Simulation summary

We ran HSE06 on a Cu$_\text{i}$-S$_\text{O}$ pair in monoclinic hafnium oxide (charge 0, spin 1/2, on the O site with 3 Hf at a mean 2.08 Å, about C1 symmetry, nucleus: Hf with 7 O at 2.03 to 2.29 Å, 4.4 Å from the atom with the most spin) (remark: this charge is never the stable one) and found that its ∫(ρ↑ − ρ↓) dV over the atom's Voronoi cell is 0.018 electrons, its s-orbital spin population in the atom's PAW sphere is 0.001 electrons, its p contribution to the site's PAW-sphere spin magnetisation is 0.001 electrons and its atomic d spin population ρ$_d$ (PAW sphere) is 0.017 electrons.
We ran r²SCAN on HSE06 geometries on a Ti$_\text{i}$ center in silicon-I (charge 0, spin 1, about C3v symmetry, nucleus: Si with 4 Si at 2.34 to 2.35 Å, 4.52 Å from the atom with the most spin, mean of 6 alike) (remark: the ground state is unsure) and found that its ∫(ρ↑ − ρ↓) dV over the atom's Voronoi cell is 0.004 electrons.
We ran r²SCAN on HSE06 geometries on a P$_\text{Si}$-F$_\text{O}$ pair in hafnon (hafnium silicate) (charge +1, spin 1/2, about Cs symmetry, nucleus: F with 2 Hf at 2.08 to 2.22 Å and 1 O at 2.38 Å, part of the defect, 2.62 Å from the atom with the most spin) (remark: this charge is never the stable one) and found that its ∫(ρ↑ − ρ↓) dV over the atom's Voronoi cell is 0.000 electrons.
We ran r²SCAN on HSE06 geometries on the complex formed by vanadium at the Si position and Mg at the Si position in 4H-silicon carbide (4H polytype, charge -2, spin 1/2, on the quasi-cubic site of Si and the quasi-cubic site of Si, about C1 symmetry, nucleus: Si with 4 C at 1.81 to 1.91 Å, 3.1 Å from the atom with the most spin) and found that its ∫(ρ↑ − ρ↓) dV over the atom's Voronoi cell is 0.009 electrons.
We ran DD-PBE0 on HSE06 geometries on a Ti$_\text{i}$ center in diamond-cubic germanium (at the measured lattice, charge +1, spin 3/2, about Td symmetry, nucleus: Ti with 10 Ge at 2.57 to 2.88 Å, part of the defect and with the most spin) and found that its ∫(ρ↑ − ρ↓) dV over the atom's Voronoi cell is 1.667 electrons.
We ran r²SCAN on HSE06 geometries on a W$_\text{Hf}$-Al$_\text{Hf}$ pair in ordered Hf$_{0.5}$Zr$_{0.5}$O$_2$ (space group Pc, monoclinic) (polar orthorhombic phase, Hf and Zr in alternate (001) planes, charge 0, spin 1/2, about C1 symmetry, nucleus: Zr with 7 O at 2.06 to 2.27 Å, 3.39 Å from the atom with the most spin) and found that its ∫(ρ↑ − ρ↓) dV over the atom's Voronoi cell is 0.009 electrons.
We ran r²SCAN on HSE06 geometries on a Cu$_\text{i}$-Ga$_\text{Si}$ pair in quartz (silica) (space group P3$_2$21, trigonal) (charge -1, spin 1/2, about C1 symmetry, nucleus: Cu with 2 O at 1.96 to 2.29 Å and 1 Si at 2.34 Å, part of the defect and with the most spin) (remark: this charge is never the stable one) and found that its ∫(ρ↑ − ρ↓) dV over the atom's Voronoi cell is 0.357 electrons.
When a Ru$_\text{Al}$ center in wurtzite aluminum nitride (charge -1, spin 1, about C3v symmetry, nucleus: Ru with 4 N at 2.11 to 2.13 Å, part of the defect and with the most spin) is calculated with PBEsol on HSE06 geometries (remark: the ground state is unsure), the ∫(ρ↑ − ρ↓) dV over the atom's Voronoi cell is 1.301 electrons.
When a Mn$_\text{Ga}$-Cd$_\text{Ga}$ pair in wurtzite gallium nitride (space group P6$_3$mc, hexagonal) (charge +1, spin 1, about Cs symmetry, nucleus: Mn with 4 N at 1.74 to 1.83 Å, part of the defect and with the most spin) is calculated with DD-PBE0 on HSE06 geometries, the ∫(ρ↑ − ρ↓) dV over the atom's Voronoi cell is 2.064 electrons.
We ran DD-PBE0 on HSE06 geometries on a Hf$_\text{Zr}$-F$_\text{O}$ pair in baddeleyite (zirconia) (charge 0, spin 1/2, on the O site with 3 Zr at a mean 2.09 Å, about C1 symmetry, nucleus: Zr with 7 O at 2.04 to 2.28 Å, 3.37 Å from the atom with the most spin) and found that its ∫(ρ↑ − ρ↓) dV over the atom's Voronoi cell is 0.049 electrons.
We ran HSE06 on a Vac$_\text{P}$-Mg$_\text{Ga}$ pair in zincblende gallium phosphide (space group F$\bar{4}$3m, cubic) (charge +1, spin 1/2, about C3v symmetry, nucleus: Ga with 4 P at 2.36 to 2.39 Å, 3.66 Å from the atom with the most spin, mean of 6 alike) (remark: this charge is never the stable one) and found that its ∫(ρ↑ − ρ↓) dV over the atom's Voronoi cell is 0.007 electrons, its s-orbital spin population in the atom's PAW sphere is 0.002 electrons, its p contribution to the site's PAW-sphere spin magnetisation is 0.004 electrons and its atomic d spin population ρ$_d$ (PAW sphere) is 0.001 electrons.